Simulation summary

compound & case & functional & remark & result \\
\hline
substrate-free film of 4 cation planes cleaved parallel to (111) from a rhombohedral HfO$_{2}$ crystal (R3) & orientation given for a 5.1 × 5.1 × 5.1 Å bulk cell, uncapped, face labels follow the film's initial, as-cut polarization & PBEsol on r²SCAN+rVV10 geometries & not checked against measurements; the film left that phase as it relaxed, and what it became depends on the search & surface excess energy per unit area relative to the parent crystal, averaged over both sides 1.002 J/m^2; ΔE$_{tot}$ w.r.t. the bulk P21/c phase 536.8 meV per cation; vacuum level of the positively polarized surface relative to the negatively polarized surface -1.64 eV \\
isolated slab with 6 metal-atom layers built from bulk ferroelectric Pca21 ZrO$_{2}$ in the (001) orientation & polar direction c, O → 2 F exchanges at a density of 2 per 27 Å² per surface, face signs follow the as-cut polarization & PBEsol on r²SCAN+rVV10 geometries & not checked against measurements; the film left that phase as it relaxed, and what it became depends on the search & slab excess energy over the bulk crystal and isolated HF and H$_{2}$O at 0 K, divided by the combined area of both faces -1.394 J/m^2; energy with respect to the bulk monoclinic (P21/c) phase and isolated HF and H$_{2}$O molecules at 0 K -334.7 meV per cation; vacuum level of the positively polarized surface relative to the negatively polarized surface 0.00 eV \\